{"formula": "TaW4N5", "sg": "Cm", "case": "Mo incorporated on the W sublattice (MoW) (site 1 of 2), 1-in-12 replacement", "xc": "SOGGA", "density of states within about 0.4 eV of the Fermi level [states/eV per atom]": 0.445}
{"formula": "YAu2Si2", "sg": "I4/mmm", "case": "As incorporated on the Si sublattice (AsSi), 1-in-10 replacement", "xc": "HSE06 hybrid DFT", "remark": "doubtful: it includes the strain energy of another functional's geometry", "substitution energy [eV]": 0.37}
{"formula": "ordered CdS0.75Te0.25", "sg": "P-4m2", "case": "neutral Cd-site vacancy (VCd) (next to 2 S and 2 Te), periodic cell with 32 atoms", "xc": "HSE06 hybrid DFT", "remark": "doubtful: the moment doesn't fit the electron count, so bands are partly filled on this k-mesh", "theoretical widest gap near the Fermi level [eV]": 1.274, "theoretical gap between filled and empty levels [eV]": 0.000, "net spin moment of the cell [μB]": 1, "largest spin moment on one atom [μB]": 0.258}
{"formula": "Ir3RhAl4 (100) surface", "sg": "I4/mmm", "case": "10.6 Å thick", "xc": "DFT (PBEsol)", "work function [eV]": 5.08}
{"formula": "ZnTe (110) surface", "sg": "F-43m", "case": "12.8 Å thick", "expt.": "bulk ZnTe (cubic, F-43m): band gap 2.28 eV (300 K, direct)", "xc": "HSE06@PBE", "theoretical band gap [eV]": 2.46}
{"formula": "W2Mo2NbCrC6", "sg": "Cm", "xc": "r2SCAN meta-GGA", "density [g/cm³]": 10.47, "mean distance to the nearest neighbour [Å]": 2.156, "lattice constant a [Å]": 5.819, "lattice constant b [Å]": 5.616, "lattice constant c [Å]": 7.675, "β of the conventional cell [°]": 100.9}
{"formula": "LaIrAs2 (11-20) surface", "sg": "R-3m", "case": "8.1 Å thick", "xc": "PET-OMat-S (machine-learned potential)", "surface energy [J/m2]": 0.95}
{"formula": "Ir3SeSTe4", "sg": "Cm", "xc": "HSE06 hybrid DFT", "remark": "doubtful: it includes the strain energy of another functional's geometry", "formation energy [eV/atom]": -0.45}